DFT results

PET-OMat-S (machine-learned potential) predicts that Mn$_2$PdZn [P4/mmm] (remark: not the ground state) has a formation energy per atom of -0.07 eV/atom.